Calculated properties

- amorphous InGaZnO4 (cooled at 3 K/ps), O atom (bonded to 1 In and 3 Zn; 2.63 Å from the defect) at an O vacancy holding two H (charge 0; as two H on metals; the missing O was bonded to 3 Ga; nearest metals Ga at 1.6 Å, Ga at 2.1 Å, Ga at 2.8 Å, Ga at 2.9 Å and Zn at 3.3 Å): HSE06 on r2SCAN geometries (remark: such values missed their lab check; a learned potential made the glass; includes a lasting rearrangement of the glass) oxygen-17 quadrupolar coupling C_Q -1.52 MHz